Calculated properties

Task: estimate the rev-vdW-DF2 result for CH2 adsorbed on the MeCp-precovered Ir(111) surface (1.9 MeCp/nm²) (surface cell area 1.61 nm²) (remark: this method missed its lab check on clean surfaces; an adsorbed state may be short-lived).
Answer: formation energy ΔEf with respect to gaseous CH4 and H2 0.76 eV

Q: What does r²SCAN+rVV10//rev-vdW-DF2 give for acac adsorbed on Al-terminated RuAl(100) precovered with 7.4 Al per nm² (1.61 nm² cell, acac: acetylacetonate) (remark: the same calculation in rev-vdW-DF2 missed its lab check on clean surfaces)?
A: The ΔE_form with CH4, H2O and H2 gases as the energy reference is 2.89 eV.

Task: estimate the DFT (r2SCAN) result for Si_i point defect near the SiO2-on-Si3N4 interface (1.8 Å into the amorphous SiO2 from interface 1, bonded to 1 N + 2 O + 1 Si at charge +2, bonded to 2 O + 2 Si at charge 0, Fermi level at the VBM of amorphous Si3N4, against Si) (remark: one site in one model; includes a wider rearrangement of the stack; the defect moves or rebonds away from this site; not checked against measurements).
Answer: formation energy of the 0 charge state 1.95 eV

Task: estimate the hybrid DFT (HSE06) result for interstitial Si near the interface of HfO2/SiO2 on Si(001) (1.7 Å into the amorphous SiO2 from interface 2, the first interface of SiO2 with HfO2, bonded to 2 O at charge +2, bonded to 3 O + 1 Si at charge 0, Fermi level at the VBM of Si, against Si) (remark: one site in one model; includes a wider rearrangement of the stack; the defect moves or rebonds away from this site; not checked against measurements).
Answer: formation energy of the 0 charge state 2.71 eV

Q: What does hybrid DFT (HSE06) give for V_O defect in amorphous In-Sn oxide, In/Sn = 5/1 (averaged over 5 sites with 4 In neighbours around the O site, EF at the CBM, relative to ½O2) (remark: a learned potential made the glass; not checked against measurements; some of its traps are shallow in r2SCAN, and may ionise in a larger cell; at some sites another trap is over 1 eV lower)?
A: The energy required to form the defect in charge state 0 is 3.47 eV.

Q: What does RPBE//rev-vdW-DF2 give for Ni(CH3N(CH3)CH2C(CH3)O) adsorbate on NiAl(100) with Al termination (remark: the same calculation in rev-vdW-DF2 missed its lab check)?
A: The formation energy relative to Ni(s), CH4(g), H2O(g), NH3(g) and H2(g) is 4.49 eV.

Q: What does HISS give for a Ge vacancy close to the interface of a Si0.5Ge0.5 epilayer pseudomorphically strained to Si(001) (7.7 Å into the Si0.5Ge0.5 from interface 1, site bonded to 3 Ge and 1 Si, Fermi level set to the Si0.5Ge0.5 valence-band maximum, relative to Ge) (remark: one site in one model; the defect moves or rebonds away from this site; not checked against measurements)?
A: The formation energy of the -2 charge state is 4.73 eV.

Task: estimate the optB88-vdW//rev-vdW-DF2 result for Al(Me-amd)(C2H5) adsorbed on Al/Cu-terminated η2-CuAl(001) (axes b < c < a) (Me-amd: N,N'-dimethylacetamidinate) (remark: the same calculation in rev-vdW-DF2 missed its lab check).
Answer: formation energy relative to Al(s), CH4(g), NH3(g) and H2(g) 2.20 eV

Q: What does RPBE//rev-vdW-DF2 give for NH2NH on the (110) surface of molybdenum precovered with 3.6 PF3 species per nm² (surface cell area 1.12 nm²) (remark: the same calculation in rev-vdW-DF2 missed its lab check on clean surfaces)?
A: The formation energy ΔEf with respect to gaseous NH3 and H2 is 0.16 eV and the ΔE_ads relative to the clean surface (positive = weaker adsorption) is -0.40 eV.

Task: estimate the HSE06 (relaxed in HSE06) result for interstitial fluorine in low-density amorphous InGaZnO4 (4.75 g/cm³) (site where it relaxes to a fluoride ion in charge state -1, F coordinated to two In atoms at 2.14 and 2.22 Å, EF at the CBM, relative to ½F2) (remark: a learned potential made the glass; not checked against measurements; one site in one model).
Answer: energy required to form the defect in charge state -1 -3.35 eV

Q: What does DFT (r2SCAN) give for interstitial-type H defect near the boundary of non-crystalline HfO2 on non-crystalline InGaZnO4 (5.8 Å into the amorphous InGaZnO4 from interface 1, bonded to 1 O at charge +1, bonded to 1 Ga + 1 In + 1 Zn at charge -1, Fermi level at the VBM of amorphous InGaZnO4, against H2 molecules) (remark: one site in one model; its depth differs with its charge; not checked against measurements)?
A: The formation energy of the -1 charge state is 2.82 eV.

Task: estimate the optB88-vdW//rev-vdW-DF2 result for COOH adsorbed on Ru(0001) precovered with 1.3 dmpd per nm² (1.59 nm² cell, dmpd: 2,4-dimethylpentadienyl) (remark: the same calculation in rev-vdW-DF2 missed its lab check on clean surfaces).
Answer: ΔE_form with H2O, CH4 and H2 gases as the energy reference 0.91 eV

Q: What does DFT (r2SCAN) give for Si on Al's site near the interface of amorphous Al2O3 on amorphous InGaZn4O7 (0.8 Å into the amorphous Al2O3 from interface 1, at a site bonded to 4 O, Fermi level at the VBM of amorphous InGaZn4O7, against Si and fcc Al) (remark: one site in one model; not checked against measurements)?
A: The formation energy of the +1 charge state is -0.88 eV.

Q: What does HISS give for an O vacancy near the interface of amorphous ZrO2 on amorphous SiO2 (0.6 Å into the amorphous ZrO2 from interface 2, at a site bonded to 1 Si + 2 Zr, Fermi level at the VBM of amorphous ZrO2, against O2 molecules) (remark: one site in one model; includes a wider rearrangement of the stack; not converged with the cell's size; not checked against measurements)?
A: The formation energy of the -1 charge state is 11.96 eV.

Task: estimate the HSE06+D3(BJ) result for interstitial hydrogen near the interface between amorphous Al2O3 and monolayer WSe2 (0.4 Å into the monolayer WSe2 from interface 2, bonded to 1 O at charge +1, bonded to 1 Al at charge -1, Fermi level at the VBM of monolayer WSe2, against H2 molecules) (remark: one site in one model; includes a wider rearrangement of the stack; not converged with the cell's size; its depth differs with its charge; not checked against measurements).
Answer: formation energy of the +1 charge state -0.75 eV

Task: estimate the hybrid DFT (HSE06) result for an N vacancy near the interface of Si3N4 deposited on the polar faces of GaN (GaN(000-1)/a-Si3N4, N face, interface 2, 1.8 Å into a-Si3N4, site coordinated by 3 Si, Fermi energy at the GaN valence-band edge, vs. N2 molecules) (remark: one site in one model; not checked against measurements).
Answer: formation energy of the +3 charge state -2.03 eV, formation energy of the +2 charge state -0.99 eV, formation energy of the +1 charge state 0.64 eV, formation energy of the 0 charge state 3.69 eV and formation energy of the -1 charge state 5.40 eV

Task: estimate the RPBE//rev-vdW-DF2 result for atomic H adsorbed on Ru/Si-terminated CsCl-type RuSi(110) precovered with 16.5 Ru per nm² (surface cell area 0.97 nm²) (remark: the same calculation in rev-vdW-DF2 missed its lab check on clean surfaces; the program warned about an electronic state).
Answer: ΔE_form, H2(g) reference -0.55 eV and ΔE_ads relative to the clean surface (positive = weaker adsorption) -0.45 eV

Q: What does HISS give for Sn substituting for Ga near the a-Al2O3/a-InGa3Zn2O8 interface (2.2 Å into the amorphous InGa3Zn2O8 from interface 1, at a site bonded to 4 O, Fermi level at the VBM of amorphous InGa3Zn2O8, against grey Sn and α-Ga) (remark: one site in one model; a hybrid's energy for a metal is a doubtful reference; not checked against measurements)?
A: The formation energy of the +1 charge state is -2.00 eV.

Q: What does hybrid DFT (HSE06) give for one added water molecule, intact or split into two hydroxyls, in amorphous Ga-Zn oxide (Ga:Zn = 2:1) (at a site beside a void where it rests at charge 0 as a whole molecule, with O bonded to Zn at 2.05 Å, Fermi level at the conduction band minimum, against water vapour) (remark: a learned potential made the glass; not checked against measurements, and a related check on crystals missed; without dispersion; one site in one model)?
A: The energy required to form the defect in charge state 0 is -0.62 eV.

Q: What does HISS give for a near-interface Ge vacancy, HfO2/SiO2 on (001) Si0.75Ge0.25 strained to the Si lattice (7.3 Å into the Si0.75Ge0.25 from interface 4, the lower (001) face of Si0.75Ge0.25 against SiO2, at a site bonded to 1 Ge + 3 Si, Fermi level at the VBM of Si0.75Ge0.25, against Ge) (remark: one site in one model; a nearby site is lower; a lower state of another sort isn't counted; not checked against measurements)?
A: The formation energy of the +2 charge state is 4.16 eV.

Q: What does hybrid DFT (HSE06) give for interstitial H near the Ge(001)/GeO2 interface (interface 2, 7.7 Å on the Ge side, 2 Ge coordination for charge +1, 1 Ge coordination for charge -1, EF = EV of Ge, μ referenced to H2 molecules) (remark: one site in one model; not checked against measurements)?
A: The formation energy of the +1 charge state is 1.25 eV and the formation energy of the 0 charge state is 1.71 eV.

Q: What does HISS give for interstitial H near the interface of amorphous Al2O3 on bixbyite In2O3(001) (0.4 Å into the amorphous Al2O3 from interface 2, bonded to 1 O at charge +1, bonded to 1 In at charge -1, Fermi level at the VBM of bixbyite In2O3, against H2 molecules) (remark: one site in one model; not checked against measurements)?
A: The formation energy of the +1 charge state is -4.08 eV and the formation energy of the -1 charge state is 5.52 eV.

Task: estimate the DFT (r2SCAN) result for H_O (one H on an O site) in amorphous In-Hf-Zn oxide with In:Hf:Zn = 3:1:2 (site-averaged, Fermi level at the conduction band minimum (n-type limit), ½O2 and ½H2 references) (remark: a learned potential made the glass; not checked against measurements).
Answer: energy required to form the defect in charge state +1 3.53 eV

Task: estimate the rev-vdW-DF2 result for AlH(CH3) adsorbed on the CH3CH(CH3)O-precovered Al-terminated Al3Ti(110) surface (3.6 CH3CH(CH3)O/nm²) (surface cell area 1.4 nm²) (remark: this method missed its lab check on clean surfaces; the layer rearranges into a higher form than its reference, and a lower one may exist).
Answer: formation energy relative to Al(s) and CH4(g) -0.39 eV and ΔE_ads relative to the clean surface (positive = weaker adsorption) -0.21 eV